formula	case	theory	remark	result
alpha-alumina	carbon interstitial, net spin moment: 0 μB for charge 0, 1 μB for charge -1	DD-r²SCAN	a lower electronic state was found; such values missed their lab check	Franck–Condon relaxation energy in charge state 0 after a vertical transition from charge state -1 1.83 eV; S (q = 0, from the q = -1 geometry) 31; effective vibrational energy ħΩ of the charge 0 state along the 0/-1 configuration coordinate 53 meV; Franck–Condon relaxation energy in charge state -1 after a vertical transition from charge state 0 1.81 eV; S (q = -1, from the q = 0 geometry) 29; effective vibrational energy ħΩ of the charge -1 state along the 0/-1 configuration coordinate 55 meV
monoclinic hafnium oxide	iridium-on-hafnium substitution, N↑ − N↓ equivalent to 0 μB at q = -5 and 1 μB at q = -6, higher-lying local minimum at q = -5	DD-r²SCAN	the same atoms are lower as another defect; an unsure charge correction; such values missed their lab check	Franck–Condon relaxation energy in charge state -5 after a vertical transition from charge state -6 1.43 eV; S (q = -5, from the q = -6 geometry) 49; effective vibrational energy ħΩ of the charge -5 state along the -5/-6 configuration coordinate 25 meV; Franck–Condon relaxation energy in charge state -6 after a vertical transition from charge state -5 1.57 eV; S (q = -6, from the q = -5 geometry) 64; effective vibrational energy ħΩ of the charge -6 state along the -5/-6 configuration coordinate 21 meV
β-silicon nitride	germanium-on-nitrogen substitution, at the N site with 3 Si neighbors (average distance 1.74 Å), spin moment 1 μB in the -2 charge state and 0 μB in the -3 charge state	DD-r²SCAN	it has rearranged away from the named sites; one charge is never the lowest (negative U); such values missed their lab check	Franck–Condon relaxation energy in charge state -2 after a vertical transition from charge state -3 1.78 eV; S (q = -2, from the q = -3 geometry) 32; effective vibrational energy ħΩ of the charge -2 state along the -2/-3 configuration coordinate 53 meV; Franck–Condon relaxation energy in charge state -3 after a vertical transition from charge state -2 1.57 eV; S (q = -3, from the q = -2 geometry) 23; effective vibrational energy ħΩ of the charge -3 state along the -2/-3 configuration coordinate 62 meV
diamond cubic silicon	nitrogen interstitial, N↑ − N↓ equivalent to 1 μB at q = 0 and 0 μB at q = -1, higher-lying local minimum at q = -1	HSE	such values missed their lab check	Franck–Condon relaxation energy in charge state 0 after a vertical transition from charge state -1 0.24 eV; S (q = 0, from the q = -1 geometry) 12; effective vibrational energy ħΩ of the charge 0 state along the 0/-1 configuration coordinate 19 meV; Franck–Condon relaxation energy in charge state -1 after a vertical transition from charge state 0 0.15 eV; S (q = -1, from the q = 0 geometry) 8.9; effective vibrational energy ħΩ of the charge -1 state along the 0/-1 configuration coordinate 17 meV